First-principles data

MgAs2 [I4122] by PET-OMAD-S (machine-learned potential) → C44 20.88 GPa, Poisson's ratio (Hill) 0.328
B7N5As2 [I-4m2] by MACE-MPA-0 (machine-learned potential) (remark: doubtful: it relaxed to a cell whose proportions differ from the given one's by over 8%) → C44 211.9 GPa, Poisson's ratio (Hill) 0.230, Vickers hardness (empirical model) 27.70 GPa, polycrystalline longitudinal sound velocity 10.69 km/s, transverse wave speed cT in a polycrystalline solid 6.330 km/s, elastic Debye temperature θD 1059 K